{"compound": "Ag4Hg2Sn2Se3S5", "space_group": "P1", "method": "MS-PBEl", "remark": "doubtful: it includes the strain energy of another functional's geometry", "mixing energy relative to Ag2HgSnSe4 and Ag2HgSnS4 in the Pmn21 structure [meV per atom]": 1.300}